DFT results

We ran DFT-r2SCAN on a (22-1) slab of Ga5P3Te3 [Cm, #8] and found that its surface energy is 0.57 J/m2.